Simulation summary

BaPtWO6 (P312) by DFT (LDA) => elastic modulus C13 73.65 GPa, elastic modulus C33 106.9 GPa, elastic modulus C44 37.55 GPa, ν_H 0.353, polycrystalline longitudinal elastic wave velocity v_l 4.435 km s⁻¹, shear sound speed (polycrystalline) 2.113 km s⁻¹